Computed values

Compound; Symmetry; System; Theory; Result
Bi1 Sb1 Se2 Te1; R-3m, no. 166; two-dimensional crystal, 1 layer thick; PBE+D3(BJ); hole conductivity effective mass (directional harmonic mean) 0.521 m_e
Bi1 Sb1 Se1 Te2; P2₁/m, no. 11; two-dimensional crystal, 3L; PBEsol+D3(BJ); VBM depth below vacuum 5.00 eV
(001) rutile-type ruthenium(IV) oxide surface; -; t_film = 6.2 Å; PBE; surface energy per unit area 1.64 J/m^2
Hf3 N5 Zr2; C2/m, no. 12; -; PBEsol; D(E) averaged from about 0.4 eV below to about 0.4 eV above EF 0.307 states/eV per atom
(110) Ag1 Cu2 Ti1 W1 surface; I4mm, no. 107; t_film = 7.7 Å; PBEsol; surface energy per unit area 1.98 J/m^2
1T-TiSe2; P-3m1; sheet, 1 layer; r2SCAN+rVV10; work function φ 5.43 eV
MoRuAl4; Cmmm; -; PBE; cell volume per atom 14.8 A^3/atom
Mo1 Se4 Ta1; C2/m, no. 12; two-dimensional crystal, 3L; LDA; D(E) averaged from about 0.2 eV below to about 0.2 eV above EF 0.590 states/eV per atom